Within PET-OMat-S (machine-learned potential), Ti$_3$Te$_4$ [R-3, #148] ((0001) in-plane biaxial strain of -2%) is found to have an atomic volume of 28 Å^3/atom.
Within HSE06 hybrid DFT, BaPdSn$_3$ [I4mm, #107] is found to have a DOS within ~0.2 eV of E$_F$ of 0.284 states/eV per atom.